{"compound": "ZnSiSb2", "space_group": "R3m", "system": "(11-20) surface, 8.5 Å film", "method": "GGA-PBEsol", "surface energy σ [J/m²]": 0.51}